First-principles data

* CdPbSSe (space group P3m1): PBE (remark: doubtful: the cell is unstable against strain in DFT) elastic constant C11 46.66 GPa, elastic constant C12 29.62 GPa, elastic constant C13 32.63 GPa, elastic constant C33 53.30 GPa, elastic constant C44 -5.86 GPa
* trigonal PbSiCSn (space group P3m1): PET-OMat-S (machine-learned potential) elastic constant C11 90.83 GPa, elastic constant C12 38.92 GPa, elastic constant C13 38.88 GPa, elastic constant C33 66.27 GPa, elastic constant C44 -0.25 GPa
* Mo (space group Fm-3m): PBE (remark: doubtful: the cell is unstable against strain in DFT) elastic constant C11 114.3 GPa, elastic constant C12 310.4 GPa, elastic constant C44 -21.86 GPa
* trigonal Tl2InBi3 (space group P-3m1): PET-OMat-S (machine-learned potential) elastic constant C11 47.12 GPa, elastic constant C12 37.82 GPa, elastic constant C13 27.62 GPa, elastic constant C33 42.86 GPa, elastic constant C44 -6.31 GPa
* cubic Cu2Se (space group Pn-3m): PET-OMAD-S+D3(BJ) (machine-learned potential) elastic constant C11 54.20 GPa, elastic constant C12 72.93 GPa, elastic constant C44 -18.27 GPa
* rhombohedral BiBPAs (space group R3m): PET-OMAD-S (machine-learned potential) elastic constant C11 116.5 GPa, elastic constant C12 24.33 GPa, elastic constant C13 9.43 GPa, elastic constant C33 75.06 GPa, elastic constant C44 -7.95 GPa
* trigonal Sn4TaGe3 (space group P3m1): SevenNet-l3i5 (machine-learned potential) elastic constant C11 53.91 GPa, elastic constant C12 39.08 GPa, elastic constant C13 50.28 GPa, elastic constant C33 84.29 GPa, elastic constant C44 -1.01 GPa
* MnCoNi6 (space group R-3m): MEAM (force field) elastic constant C11 292.5 GPa, elastic constant C12 165.9 GPa, elastic constant C13 93.51 GPa, elastic constant C33 363.6 GPa, elastic constant C44 13.34 GPa
* SnZnO2 (space group P4mm): PBE+D3(BJ) (remark: doubtful: the cell is unstable against strain in DFT) elastic constant C11 90.57 GPa, elastic constant C12 84.04 GPa, elastic constant C13 9.21 GPa, elastic constant C33 20.13 GPa, elastic constant C44 -5.25 GPa
* rhombohedral NaTaSe3 (space group R3c): LDA (remark: doubtful: the cell is unstable against strain in DFT) elastic constant C11 73.11 GPa, elastic constant C12 66.37 GPa, elastic constant C13 41.15 GPa, elastic constant C33 74.37 GPa, elastic constant C44 -18.96 GPa
* tetragonal Si2CO2 (space group I-4m2): PBE+D3(BJ) elastic constant C11 413.2 GPa, elastic constant C12 -21.37 GPa, elastic constant C13 24.92 GPa, elastic constant C33 47.32 GPa
* TiTaCu2 (space group Fm-3m): MACE-MPA-0 (machine-learned potential) elastic constant C11 127.9 GPa, elastic constant C12 151.3 GPa, elastic constant C44 82.41 GPa
* tetragonal MgTiO3 (space group P4mm): MACE-MPA-0 (machine-learned potential) (remark: doubtful: the cell is unstable against strain in DFT) elastic constant C11 151.3 GPa, elastic constant C12 30.45 GPa, elastic constant C13 20.32 GPa, elastic constant C33 49.28 GPa, elastic constant C44 -91.92 GPa
* trigonal LaScO3 (space group P3m1): MACE-MPA-0 (machine-learned potential) (remark: doubtful: the cell is unstable against strain in DFT) elastic constant C11 152.1 GPa, elastic constant C12 132.8 GPa, elastic constant C13 61.97 GPa, elastic constant C33 117.4 GPa, elastic constant C44 45.20 GPa
* TlNaCl2 (space group P4/mmm): PBEsol (remark: doubtful: the cell is unstable against strain in DFT) elastic constant C11 58.31 GPa, elastic constant C12 9.10 GPa, elastic constant C13 15.33 GPa, elastic constant C33 67.45 GPa, elastic constant C44 -7.91 GPa
* tetragonal LuInTe2 (space group I4/mcm): SevenNet-0 (machine-learned potential) elastic constant C11 15.91 GPa, elastic constant C12 16.26 GPa, elastic constant C13 14.06 GPa, elastic constant C33 60.57 GPa, elastic constant C44 -8.56 GPa